We ran transition-state theory on ωB97M-V//r2SCAN+rVV10 on the reaction O-H* + Mo(NtBu)2(NMe2)2 → O-Mo(NtBu)2(NMe2)* + HNMe2 (Mo(NtBu)2(NMe2)2 = bis(tert-butylimido)bis(dimethylamido)molybdenum) at a full inhibitor layer of trimethoxy(propyl)silane (bound by Si(nPr)(OMe)3 + H* → SiC5H13O2* + CH4O; 2.8 per nm²) on amorphous SiO2 surface with an OH density of 4.1 nm⁻² (supercell area 1.45 nm², p_gas = 10 Pa) (remark: not checked against measurements; from a constrained structure, not a true saddle; one patch of a glass that a learned potential made; the slab has a lower form; with estimated vibrations) and found that its base-10 logarithm of the unimolecular rate constant from the adsorbed state in s⁻¹ at 250 °C is -36.9.